perovskite BaTiO3 with 3 La for Ba and 3 Al for Ti in 8 formula units, one quasi-random cell, stress-free, space group Cm
functional: r2SCAN+rVV10
remark: not checked against measurements
mean bond length of Ba: 2.802 Å
shortest bond of Ba: 2.724 Å
effective coordination number of Ba: 11.9
largest displacement of Ba from its ideal site: 0.07 Å
mean bond length of La: 2.692 Å
shortest bond of La: 2.535 Å

OH- and H-passivated Si(100)-2×1 (one of each per dimer, OH lining one side of the row and H the other), surface O atom (bonded to Si, and to Sn of the adsorbate; level with the adsorbate-free surface's top heavy atom) beside the adsorbed product of the step O-H* + Sn(NMe2)4 → O-Sn(NMe2)3* + HNMe2, at a coverage of 0.85/nm²
functional: HSE06 ΔSCF on r2SCAN+rVV10 geometries
remark: its lab check passed, but had no case like this; the surface is metastable, as it has a lower form; the product may have lower forms
core-level O 1s binding energy (from the vacuum level of the adsorbate-free surface, calibrated to one measured line): 535.27 eV

near-interface N DB (backed by 2 Si) in the SiO2/Si3N4 stack, 2.8 Å into the amorphous Si3N4 from interface 2, total charge 0, reaction: N-H → bare N + H on a nearby anion
functional: HSE06 + transition-state theory with a kT/h prefactor
remark: one path at one site in one model; not checked against measurements
log10 of the zero-point-corrected forward rate per second (at 125 °C): -5.3
log10 of the zero-point-corrected forward rate per second (at 400 °C): 2.4

wurtzite GaN [P63mc], Li on Ga's site next to Zn on Ga's site, charge -1, spin 1, about Cs symmetry, nucleus: N with 2 Ga at 1.92 Å, 1 Zn at 2.00 Å and 1 Li at 2.19 Å, 3.56 Å from the atom with the most spin
functional: DD-PBE0 on HSE06 geometries
isotropic ¹⁴N hyperfine coupling a: 11.4 MHz
axial ¹⁴N hyperfine coupling b (A∥ = a + 2b): 16.9 MHz
quadrupole coupling eQVzz/h of ¹⁴N: 4.32 MHz
net spin on the atom (in its Voronoi cell): 0.737 electrons

the gas-phase protolysis Sn(OH)Cl + H2O → Sn(OH)2 + HCl
functional: collision-limit rate theory on PW6B95-D3(BJ)//ωB97X-D3(BJ)
remark: the same calculation in ωB97M-V missed its lab check on rates; no saddle was found, and the real rate may be far lower
log10 of an upper bound on the rate constant in cm³ molecule⁻¹ s⁻¹ (100 °C, high-pressure limit): -19.4
log10 of an upper bound on the rate constant in cm³ molecule⁻¹ s⁻¹ (200 °C, high-pressure limit): -17.3
log10 of an upper bound on the rate constant in cm³ molecule⁻¹ s⁻¹ (300 °C, high-pressure limit): -15.9
log10 of an upper bound on the rate constant in cm³ molecule⁻¹ s⁻¹ (400 °C, high-pressure limit): -14.9

α-cristobalite SiO2(101) with 4.9 F per nm², then modified (O replaced by 2 F: 3.7 per nm²), recoil ejection of OSiF3 from the surface, OSiF3 launched as a whole along the outward normal, its O having 1 bond to surface Si and lying 2.54 Å below the outermost atom, 1.63 nm² surface cell, T = 0 K
functional: r2SCAN
remark: not checked against measurements
frozen-atom removal energy (to take neutral OSiF3 far away with every atom frozen): 6.45 eV

bare β-Si3N4(0001), band of the antisymmetric C-H stretch of CH3 bonded to N (the 2nd highest in wavenumber of 3 such; one mode per cell) at the reacting site after the step SiMe3(NMe2) → SiMe3* + NMe2*, 1.5 nm² cell
functional: PBEsol
remark: not checked against measurements; the product may have lower forms
infrared intensity (per cell, field normal to the surface): 2.0 km/mol

(100)-oriented Si0.5Ge0.5 with a 2×1 surface whose dimer atoms each carry one H, etch step (*Ge)(*Si)GeH2 → the surface without it + GeH2(g) (GeH2 leaving; once the site has reacted with 1 H2), at the Ge that starts bonded to H at 1.53, H at 1.54, Si at 2.39 and Ge at 2.43 Å, whose 2.39 Å bond breaks, whose 2.43 Å bond breaks, 1.22 nm² cell
functional: HSE06-D3(BJ)//r2SCAN+rVV10 with a ωB97M-V cluster correction
remark: r2SCAN+rVV10 missed its lab check on barriers; no saddle was found; one random arrangement of the alloy
activation barrier: 4.24 eV

polar orthorhombic (Pca21) HfO2 with Na on 6.25% of the cation sites and compensating vacancies on 4.69% of the O sites, unstressed, disorder represented by a single Hf30Na2O61 quasirandom cell
functional: PBEsol
mean static permittivity (at fixed strain): 25.0
static permittivity along the long axis a (at fixed strain): 20.8
static permittivity along b (at fixed strain): 24.5
static permittivity along the polar axis c (at fixed strain): 29.9

GaInO4Zn [R3m, rhombohedral], Sr substitutional on Ga (Sr_Ga), ordered host, 1×10²⁰ defects per cm³ in charge state -1, excluding free-carrier scattering
functional: HSE06 (partly with r2SCAN force constants) + T-matrix and Boltzmann transport
remark: the same calculation in r2SCAN missed its lab check on dopants that give free carriers; the defect's scattering is probably a little low; the real, disordered material conducts heat much less well
mean phonon-defect scattering rate from the force-constant change alone (0.5 THz): 0.021 ns⁻¹
mean phonon-defect scattering rate from the force-constant change alone (1 THz): 0.37 ns⁻¹
mean phonon-defect scattering rate from the force-constant change alone (1.5 THz): 2.6 ns⁻¹
mean phonon-defect scattering rate from the force-constant change alone (2 THz): 47 ns⁻¹
mean phonon-defect scattering rate from the force-constant change alone (3 THz): 73 ns⁻¹
mean phonon-defect scattering rate from the force-constant change alone (4 THz): 76 ns⁻¹

non-crystalline In-Zn oxide of metal composition In:Zn = 1:5, Zn atom (bonded to 4 O; 3.44 Å from the defect) at interstitial H (charge +1; as a hydroxyl; nearest metals Zn at 2.4 Å, Zn at 2.4 Å, Zn at 2.5 Å, In at 2.7 Å and Zn at 2.7 Å)
functional: LAK on r2SCAN geometries
remark: such values missed their lab check; a learned potential made the glass
quadrupole coupling C_Q of ⁶⁷Zn: -15.1 MHz

cubic O3Y2 [Ia-3, cubic], diffusion of the In_Y-V_Y complex, path: the lowest for long-range travel, charge -3
functional: PBEsol
remark: a rival form or path lies close; not checked against measurements
lowest principal value of the saddle's elastic dipole less the ground state's orientation average (positive if it expands the crystal): -9.9 eV
middle principal value of the saddle's elastic dipole less the ground state's orientation average (positive if it expands the crystal): -0.7 eV
highest principal value of the saddle's elastic dipole less the ground state's orientation average (positive if it expands the crystal): 9.9 eV

short-circuited TiN(111)/Hf0.5Zr0.5O2(001)/TiN(111) capacitor with a polar Pca2_1 film and Ti-terminated electrodes, 8 cation planes thick, ordered alloy, rock-salt TiN strained to fit the film, abrupt single-domain model, polarization counted from cubic fluorite, with W in place of all the outermost cations and 1 O added for each outermost cation at its top interface, polarized away from the top interface, at the interface that the polarization points away from
functional: r2SCAN+rVV10
remark: not checked against measurements; the film became distorted at an interface; the film reconstructed here
distance from the film's outermost cations to the electrode's first plane: 2.55 Å
buckling of the electrode's first plane: 0.26 Å
Bader charge of the nearer half of the electrode: 9.84 e/nm²
mean Bader charge of the film's outermost O: -1.18 e
greatest height of the film's O beyond its outermost cations: 1.50 Å

orthorhombic Hf0.5Zr0.5O2(100) on amorphous SiO2, Hf atom (bonded to 8 O at 2.04 to 2.66 Å; 4.7 Å from the defect's centre; 0.7 Å into the orthorhombic Hf0.5Zr0.5O2 from the interface) at an O vacancy with added H (charge +3; 1.4 Å into the amorphous SiO2 from the interface) in a stack
functional: HSE06
remark: one small model of the interface; the alloy is an ordered stand-in; includes a wider rearrangement of the stack; atoms move off their sites; the passivant doesn't stay bonded at the defect
intrinsic-atomic-orbital (IAO) charge of Hf (ground state): 1.66 e

fluorinated m-HfO2(001) with 7.6 bridging F/nm², surface Hf atom (bonded to 5 O and 2 F, and to F of the adsorbate; 1.4 Å below the adsorbate-free surface's top heavy atom) beside intact adsorbed BF3, at a coverage of 0.95/nm²
functional: HSE06 ΔSCF on r2SCAN+rVV10 geometries
remark: its lab check passed, but had no case like this; one of several forms of this termination; the surface is metastable, as it has a lower form; less sure for a transition metal in a compound
core-level Hf 4f7/2 binding-energy shift (relative to the substrate's own line): 0.77 eV

SiH2I2* → SiHI2* + H* elementary reaction on Si-terminated PtSi ((011) facet, axes b < a < c) with an Pt precoverage of 17.7 per nm², lateral cell area: 1.58 nm²
functional: rev-vdW-DF2
remark: the saddle is mainly another motion than the bond's breaking
Si-H distance in the transition state (breaking bond): 1.57 Å
magnitude of the transition state's imaginary frequency (rigid slab): 68 cm-1
net Bader charge on the adsorbate in the transition state: 0.39 e
zero-point correction to the forward barrier: -0.01 eV

GaAs(100)-(2×2), ending in As-S pairs, recoil ejection of Ga from the surface, kick along the outward normal to the Ga atom, which has 3 Ga-As and 1 Ga-S bonds to the surface and lies 1.50 Å below the highest atom, 1.28 nm² cell at 0 K, one trajectory after a recoil of 9.38 eV
functional: r2SCAN molecular dynamics
kinetic energy of the Ga along the normal (at 10.19 fs): 8.43 eV
kinetic energy of the Ga along the normal (at 21.97 fs): 6.45 eV
kinetic energy of the Ga along the normal (at 35.38 fs): 5.00 eV
kinetic energy of the Ga along the normal (at 47.48 fs): 4.48 eV
kinetic energy of the Ga along the normal (at 62.59 fs): 4.18 eV
kinetic energy of the Ga along the normal (at 78.1 fs): 3.88 eV

AlMe2(OiPr) adsorbed on bare Cu2O(111), adsorbed without dissociation, 0.81/nm²
functional: r2SCAN+rVV10
remark: at best metastable, as a reacted form is lower in r2SCAN+rVV10
deformation energy of the surface: 0.56 eV
deformation energy of the adsorbate: 0.91 eV
interaction energy of the deformed adsorbate and surface: -4.53 eV
nonlocal dispersion term of the adsorption energy: -0.57 eV

hydroxylated α-Al2O3(0001), with 5.1 terminal OH and 5.1 bridging OH per nm², recoil ejection of OH from the surface, OH launched as a whole along the outward normal, its O having 1 bond to surface Al and lying 0.61 Å below the outermost atom, 1.37 nm² surface cell, T = 0 K
functional: r2SCAN molecular dynamics
remark: not checked against measurements; the threshold for a recoil of one of its atoms alone could be quite different
threshold recoil energy: 6.72 eV
ratio of the threshold recoil energy to the frozen-atom removal energy: 1.13

Al(111) surface, no adsorbates or surface termination groups, reaction TiCl4 → TiCl3* + Cl* (dissociative adsorption), lateral cell area of 1.10 nm²
functional: transition-state theory on rev-vdW-DF2//r2SCAN+rVV10
remark: r2SCAN+rVV10 missed its lab check on barriers; a structure isn't fully relaxed
log10 of the rate constant of crossing the barrier in s⁻¹ (from the adsorbed state, 100 °C): 10.4
log10 of the rate constant of crossing the barrier in s⁻¹ (from the adsorbed state, 200 °C): 10.9
log10 of the rate constant of crossing the barrier in s⁻¹ (from the adsorbed state, 300 °C): 11.2
log10 of the rate constant of crossing the barrier in s⁻¹ (from the adsorbed state, 400 °C): 11.5

bare monoclinic ZrO2(001) in a rearranged form, recoil ejection of O from the surface, single recoil event of 10.22 eV, outermost O knocked outward at 0° to the surface normal, 2 O-Zr bonds to the substrate, 1.07 nm² supercell at 0 K
functional: r2SCAN molecular dynamics
gain in potential energy (at 67.15 fs): 9.25 eV
gain in potential energy (at 84.96 fs): 9.36 eV

initially bare hexagonal La2O3(0001), after replacing 5.8 O per nm² by 2 Cl each, 1.20 nm² cell
functional: RPBE//r2SCAN+rVV10
remark: a rebuilt layer, which a real surface needn't reach
shift of the vacuum level from the unmodified surface (against the potential deep in the slab): 1.26 eV

AlN in the flat-layer P6_3/mmc-type hexagonal structure (planarity imposed), with Zn on 16.7% and Zr on 16.7% of cation sites, on a wurtzite-phase (0001) template at 0% epitaxial strain, single quasirandom Al32Zn8Zr8N48 supercell
functional: LDA
remark: not checked against measurements
lattice constant a: 3.200 Å
lattice constant c: 4.577 Å

hydrolysis of the Si–Cl bond in Si(SiH3)3–Cl (a cluster model of halogen-etched silicon) in aqueous solution, no additional explicit H2O molecules, 1 mol/L etchant, direct route without an adduct
functional: ωB97M-V/SMD//B3LYP-D4
remark: this method missed its lab check
gas-phase electronic part of the Gibbs energy barrier at 25 °C: 85.5 kJ/mol
continuum solvation part of the Gibbs energy barrier at 25 °C: -16.7 kJ/mol
zero-point part of the Gibbs energy barrier at 25 °C: 9.0 kJ/mol
thermal enthalpy part of the Gibbs energy barrier at 25 °C: -2.9 kJ/mol
entropic (-TΔS) part of the Gibbs energy barrier at 25 °C: 29.7 kJ/mol